Simulation summary

crystal & system & method & remark & result \\
\hline
non-crystalline In–Ga–Zn oxide with [In]:[Ga]:[Zn] = 2:1:3 & O atom (bonded to 3 In and 1 Zn; 3.68 Å from the defect) at an O vacancy holding one H (charge +1; as H on metal; the missing O was bonded to 1 In, 2 Ga and 1 Zn; nearest metals Ga at 1.8 Å, Zn at 2.0 Å, Ga at 2.3 Å, In at 2.6 Å and In at 3.3 Å) & r2SCAN & not checked against measurements; a learned potential made the glass; without the cell's charged background, about 0.2 eV higher per unit of positive charge; with the core hole its sign may differ & initial-state O 1s binding energy relative to the average for oxygen in the defect-free film -0.08 eV; O 1s BE shift (initial state only, same atom, defective minus pristine) 0.05 eV \\
non-crystalline In–Ga–Zn oxide with [In]:[Ga]:[Zn] = 1:3:2 & O atom (bonded to 2 In and 1 Ga; 2.86 Å from the defect) at interstitial H (charge +1; as a hydroxyl; nearest metals Ga at 2.5 Å, Zn at 2.7 Å, In at 2.8 Å, Ga at 3.4 Å and Ga at 3.4 Å) & r2SCAN & not checked against measurements; a learned potential made the glass; without the cell's charged background, about 0.2 eV higher per unit of positive charge; with the core hole its sign may differ & initial-state O 1s binding energy relative to the average for oxygen in the defect-free film 0.09 eV; O 1s BE shift (initial state only, same atom, defective minus pristine) 0.03 eV \\
non-crystalline In–Ga–Zn oxide with [In]:[Ga]:[Zn] = 2:3:1 & O atom (bonded to 2 Ga and 1 Zn; 2.83 Å from the defect) at interstitial H (charge +1; as a hydroxyl; nearest metals Ga at 2.4 Å, Ga at 2.5 Å, Ga at 2.8 Å, Ga at 2.8 Å and In at 3.2 Å) & r2SCAN & not checked against measurements; a learned potential made the glass; without the cell's charged background, about 0.2 eV higher per unit of positive charge; with the core hole its sign may differ & initial-state O 1s binding energy relative to the average for oxygen in the defect-free film 0.26 eV; O 1s BE shift (initial state only, same atom, defective minus pristine) 0.18 eV \\
amorphous In-Zn oxide (In:Zn = 2:1) & O atom (of a hydroxyl; neighbours Zn at 2.05 Å (which has 4 O), In at 2.21 Å (6 O), Zn at 2.30 Å (5 O); H at 0.996 Å; 1.0 Å from the defect) at interstitial H (charge +1; as a hydroxyl; nearest metals Zn at 2.4 Å, In at 2.7 Å, In at 2.7 Å, Zn at 2.8 Å and In at 2.9 Å) & r2SCAN & not checked against measurements; a learned potential made the glass; includes a lasting rearrangement of the glass; without the cell's charged background, about 0.2 eV higher per unit of positive charge; with the core hole its sign may differ & initial-state O 1s binding energy relative to the average for oxygen in the defect-free film 0.65 eV; O 1s BE shift (initial state only, same atom, defective minus pristine) 0.58 eV \\
amorphous InGaZnO4 cooled from the melt at 270 K/ps & O atom (bonded to 3 In and 1 Ga; 3.01 Å from the defect) at an O vacancy holding one H (charge -1; as H on metal; the missing O was bonded to 2 In and 1 Ga; nearest metals Zn at 1.5 Å, In at 1.9 Å, Zn at 2.1 Å, Zn at 2.6 Å and Ga at 3.0 Å) & r2SCAN & not checked against measurements; a learned potential made the glass; metals trap two of the electrons, and in HSE06 such forms are almost never as stable as charge +1; includes a lasting rearrangement of the glass; without the cell's charged background, about 0.2 eV higher per unit of positive charge; with the core hole its sign may differ & initial-state O 1s binding energy relative to the average for oxygen in the defect-free film 0.63 eV; O 1s BE shift (initial state only, same atom, defective minus pristine) 0.12 eV \\
amorphous In-Ga-Zn oxide (In:Ga:Zn = 2:1:2) & O atom (bonded to 2 In and 2 Zn; 3.14 Å from the defect) at an O vacancy (charge 0; the missing O was bonded to 3 In; nearest metals In at 1.8 Å, In at 1.9 Å, In at 2.5 Å, In at 3.2 Å and Zn at 3.5 Å) & r2SCAN & not checked against measurements; a learned potential made the glass; with the core hole its sign may differ & initial-state O 1s binding energy relative to the average for oxygen in the defect-free film 0.44 eV; O 1s BE shift (initial state only, same atom, defective minus pristine) -0.04 eV \\
non-crystalline In–Ga–Zn oxide with [In]:[Ga]:[Zn] = 3:1:1 & O atom (bonded to 2 In and 2 Zn; 3.07 Å from the defect) at interstitial H (charge +1; as a hydroxyl; nearest metals In at 2.5 Å, Zn at 2.6 Å, In at 2.8 Å, In at 2.8 Å and Zn at 2.8 Å) & r2SCAN & not checked against measurements; a learned potential made the glass; includes a lasting rearrangement of the glass; without the cell's charged background, about 0.2 eV higher per unit of positive charge; with the core hole its sign may differ & initial-state O 1s binding energy relative to the average for oxygen in the defect-free film 0.03 eV; O 1s BE shift (initial state only, same atom, defective minus pristine) -0.28 eV \\
amorphous In-Ga oxide (In:Ga = 1:5) & O atom (bonded to 3 Ga; 3.94 Å from the defect) at an O vacancy (charge +2; the missing O was bonded to 4 Ga; nearest metals Ga at 2.2 Å, Ga at 2.2 Å, Ga at 2.5 Å, Ga at 2.7 Å and Ga at 3.5 Å) & r2SCAN & not checked against measurements; a learned potential made the glass; without the cell's charged background, about 0.2 eV higher per unit of positive charge; with the core hole its sign may differ & initial-state O 1s binding energy relative to the average for oxygen in the defect-free film -0.07 eV; O 1s BE shift (initial state only, same atom, defective minus pristine) 0.49 eV \\
amorphous indium gallium oxide with an atomic In:Ga ratio of 3:1 & O atom (bonded to 4 In; to 3 In without the defect; 2.70 Å from the defect) at an O vacancy holding one H (charge +1; as H on metal; the missing O was bonded to 3 In; nearest metals In at 2.0 Å, In at 2.1 Å, In at 2.2 Å, In at 3.7 Å and In at 3.7 Å) & r2SCAN & not checked against measurements; a learned potential made the glass; without the cell's charged background, about 0.2 eV higher per unit of positive charge; with the core hole its sign may differ & initial-state O 1s binding energy relative to the average for oxygen in the defect-free film 0.32 eV; O 1s BE shift (initial state only, same atom, defective minus pristine) 0.36 eV \\
amorphous Al2O3 between W(110) electrodes with 6.2 more O per nm² & model's only O atom bonded to three W in the amorphous Al2O3 in a stack & PBEsol on r2SCAN geometries & atoms' shifts narrowly missed their lab check; one small model of the interface; the stack has a lower, rebuilt form; the shift's zero is unsure by a few tenths of an eV & initial-state O 1s binding-energy shift (relative to the mean line 3 to 5.5 Å from the metal in the amorphous Al2O3) 0.73 eV \\
non-crystalline In–Ga–Zn oxide with [In]:[Ga]:[Zn] = 5:1:6 & O atom (bonded to 3 In and 1 Zn; 2.64 Å from the defect) at interstitial H (charge -1; as H on metal; nearest metals In at 1.9 Å, Zn at 1.9 Å, Zn at 2.4 Å, In at 2.5 Å and Ga at 3.2 Å) & r2SCAN & not checked against measurements; a learned potential made the glass; usually not the lowest form at this charge; without the cell's charged background, about 0.2 eV higher per unit of positive charge; with the core hole its sign may differ & initial-state O 1s binding energy relative to the average for oxygen in the defect-free film 0.16 eV; O 1s BE shift (initial state only, same atom, defective minus pristine) 0.01 eV \\
amorphous Ga2O3 & O atom (bonded to 3 Ga; 3.10 Å from the defect) at an O vacancy (charge +2; the missing O was bonded to 3 Ga; nearest metals Ga at 2.1 Å, Ga at 2.1 Å, Ga at 2.3 Å, Ga at 2.7 Å and Ga at 3.1 Å) & r2SCAN & not checked against measurements; a learned potential made the glass; without the cell's charged background, about 0.2 eV higher per unit of positive charge; with the core hole its sign may differ & initial-state O 1s binding energy relative to the average for oxygen in the defect-free film 0.03 eV; O 1s BE shift (initial state only, same atom, defective minus pristine) 0.10 eV \\
amorphous gallium zinc oxide with an atomic Ga:Zn ratio of 1:5 & O atom (bonded to 1 Ga and 2 Zn; 3.06 Å from the defect) at interstitial H (charge +1; as a hydroxyl; nearest metals Zn at 2.4 Å, Zn at 2.6 Å, Zn at 2.6 Å, Zn at 3.0 Å and Ga at 3.0 Å) & r2SCAN & not checked against measurements; a learned potential made the glass; without the cell's charged background, about 0.2 eV higher per unit of positive charge; with the core hole its sign may differ & initial-state O 1s binding energy relative to the average for oxygen in the defect-free film -0.04 eV; O 1s BE shift (initial state only, same atom, defective minus pristine) 0.11 eV \\
non-crystalline In–Ga–Zn oxide with [In]:[Ga]:[Zn] = 1:1:4 & O atom (bonded to 1 In, 1 Ga and 2 Zn; 2.86 Å from the defect) at an O vacancy (charge 0; the missing O was bonded to 1 In, 1 Ga and 1 Zn; nearest metals In at 1.1 Å, Zn at 1.8 Å, Ga at 2.9 Å, Zn at 3.1 Å and Zn at 3.3 Å) & r2SCAN & not checked against measurements; a learned potential made the glass; with the core hole its sign may differ & initial-state O 1s binding energy relative to the average for oxygen in the defect-free film 0.36 eV; O 1s BE shift (initial state only, same atom, defective minus pristine) 0.15 eV \\
non-crystalline In–Ga–Zn oxide with [In]:[Ga]:[Zn] = 2:1:1 & O atom (bonded to 3 In; to 4 In without the defect; 2.24 Å from the defect) at an O vacancy (charge 0; the missing O was bonded to 3 In and 1 Ga; nearest metals In at 1.5 Å, In at 1.9 Å, Ga at 2.4 Å, In at 2.8 Å and Zn at 3.2 Å) & r2SCAN & not checked against measurements; a learned potential made the glass; includes a lasting rearrangement of the glass; with the core hole its sign may differ & initial-state O 1s binding energy relative to the average for oxygen in the defect-free film -0.58 eV; O 1s BE shift (initial state only, same atom, defective minus pristine) 0.03 eV \\
amorphous indium zinc oxide with an atomic In:Zn ratio of 1:5 & O atom (bonded to 1 In and 3 Zn; 2.74 Å from the defect) at interstitial H (charge -1; as a hydroxyl; nearest metals Zn at 2.4 Å, Zn at 2.5 Å, In at 2.6 Å, Zn at 2.7 Å and In at 2.9 Å) & r2SCAN & not checked against measurements; a learned potential made the glass; it may ionize in a larger cell; metals trap two of the electrons, and in HSE06 such forms are almost never as stable as charge +1; without the cell's charged background, about 0.2 eV higher per unit of positive charge; with the core hole its sign may differ & initial-state O 1s binding energy relative to the average for oxygen in the defect-free film -0.28 eV; O 1s BE shift (initial state only, same atom, defective minus pristine) -0.05 eV \\